We ran DFT (PBEsol) on RbVOBrCl3 (No. 1) and found that its mean distance from Cl to its nearest neighbour is 2.265 Å.
When K2HgBr3Cl (Cm) is calculated with DFT (r2SCAN), the mean distance from Cl to its nearest neighbour is 2.472 Å and the mean distance from Br to its nearest neighbour is 2.883 Å.
We ran DFT (r2SCAN) on CsBeBrCl2 (No. 9) and found that its mean distance from Cl to its nearest neighbour is 2.019 Å and its mean distance from Br to its nearest neighbour is 2.166 Å.